Simulation summary

1. O4 Pb1 Sr3 (space group Pm-3m): RPA@r²SCAN (remark: doubtful: the cell and its end members may not have kept one structure) ΔH_mix relative to SrO (Fm-3m) and PbO (Fm-3m) -30.95 meV/atom